First-principles data

We ran r²SCAN + SOC on InCa3Na3P4 [#186] and found that its SOC-induced valence-band spin splitting is 0.00 meV and its SOC-induced conduction-band spin splitting is 0.00 meV.
When Y3ONTe2 [Pnma] is calculated with r²SCAN + SOC, the SOC-induced valence-band spin splitting is 0.00 meV, the valence-band spin-splitting coefficient α is 0.00 eV Å, the SOC-induced conduction-band spin splitting is 0.00 meV and the spin-splitting coefficient α for conduction electrons is 0.00 eV Å.
We ran r²SCAN + SOC on ordered Cs0.25Li0.75Cl [#63] and found that its SOC-induced valence-band spin splitting is 0.00 meV, its valence-band spin-splitting coefficient α is 0.00 eV Å, its SOC-induced conduction-band spin splitting is 0.00 meV and its spin-splitting coefficient α for conduction electrons is 0.00 eV Å.
When AgLaBaTeSe2 [#63] is calculated with r²SCAN + SOC, the SOC-induced valence-band spin splitting is 0.00 meV, the valence-band spin-splitting coefficient α is 0.00 eV Å, the SOC-induced conduction-band spin splitting is 0.00 meV and the spin-splitting coefficient α for conduction electrons is 0.00 eV Å.
When RbTl2SeF [P21/m] is calculated with r²SCAN + SOC, the SOC-induced valence-band spin splitting is 0.00 meV, the valence-band spin-splitting coefficient α is 0.00 eV Å, the SOC-induced conduction-band spin splitting is 0.00 meV and the spin-splitting coefficient α for conduction electrons is 0.00 eV Å.
We ran r²SCAN + SOC on ordered Mg0.5Hg0.5Se [#1] and found that its SOC-induced valence-band spin splitting is 33 meV, its valence-band spin-splitting coefficient α is 0.57 eV Å, its SOC-induced conduction-band spin splitting is 0.00 meV and its spin-splitting coefficient α for conduction electrons is 0.23 eV Å.
When pyrostilpnite Ag3SbS3 is calculated with r²SCAN + SOC, the SOC-induced valence-band spin splitting is 0.00 meV, the valence-band spin-splitting coefficient α is 0.00 eV Å, the SOC-induced conduction-band spin splitting is 0.00 meV and the spin-splitting coefficient α for conduction electrons is 0.00 eV Å.
When C13H10N4O4 [#2] is calculated with r²SCAN + SOC, the SOC-induced valence-band spin splitting is 0.00 meV, the valence-band spin-splitting coefficient α is 0.00 eV Å, the SOC-induced conduction-band spin splitting is 0.00 meV and the spin-splitting coefficient α for conduction electrons is 0.00 eV Å.
We ran r²SCAN + SOC on PbN2Br2 [#12] and found that its SOC-induced valence-band spin splitting is 0.00 meV, its valence-band spin-splitting coefficient α is 0.00 eV Å, its SOC-induced conduction-band spin splitting is 0.00 meV and its spin-splitting coefficient α for conduction electrons is 0.00 eV Å.
When Na3BiCl6 [C2] is calculated with r²SCAN + SOC, the SOC-induced valence-band spin splitting is 4 meV and the SOC-induced conduction-band spin splitting is 13 meV.
When C14H12O10Pb2S2 [#14] is calculated with r²SCAN + SOC, the SOC-induced valence-band spin splitting is 0.00 meV, the valence-band spin-splitting coefficient α is 0.00 eV Å, the SOC-induced conduction-band spin splitting is 0.00 meV and the spin-splitting coefficient α for conduction electrons is 0.00 eV Å.
We ran r²SCAN + SOC on NaHF2 [#166] and found that its SOC-induced valence-band spin splitting is 0.00 meV, its valence-band spin-splitting coefficient α is 0.00 eV Å, its SOC-induced conduction-band spin splitting is 0.00 meV and its spin-splitting coefficient α for conduction electrons is 0.00 eV Å.
We ran r²SCAN + SOC on AlCaNaCl6 [#149] and found that its SOC-induced valence-band spin splitting is 5 meV and its SOC-induced conduction-band spin splitting is 0.00 meV.
When W2GaLiO8 [#13] is calculated with r²SCAN + SOC, the SOC-induced valence-band spin splitting is 0.00 meV, the valence-band spin-splitting coefficient α is 0.00 eV Å, the SOC-induced conduction-band spin splitting is 0.00 meV and the spin-splitting coefficient α for conduction electrons is 0.00 eV Å.
When AuLaSe2 [#57] is calculated with r²SCAN + SOC, the SOC-induced valence-band spin splitting is 0.00 meV, the valence-band spin-splitting coefficient α is 0.00 eV Å, the SOC-induced conduction-band spin splitting is 0.00 meV and the spin-splitting coefficient α for conduction electrons is 0.00 eV Å.
When CdBaAs2O7 [#2] is calculated with r²SCAN + SOC, the SOC-induced valence-band spin splitting is 0.00 meV, the valence-band spin-splitting coefficient α is 0.00 eV Å, the SOC-induced conduction-band spin splitting is 0.00 meV and the spin-splitting coefficient α for conduction electrons is 0.00 eV Å.